[optB88-vdW//r2SCAN+rVV10] W (110), bare, MoO2Cl2 adsorbed on a full inhibitor layer of 3-hexyne (bound by hexyne → C6H9* + ½ H2; 3.4 per nm²), supercell area of 1.48 nm² (remark: not checked against measurements): molecular adsorption energy (negative if bound) = -0.68 eV
[optB88-vdW//r2SCAN+rVV10] bare Ru(0001), tricarbonyl(1,3-cyclohexadiene)ruthenium adsorbed, 1.01 nm² cell (remark: not checked against measurements): molecular adsorption energy (negative if bound) = -3.28 eV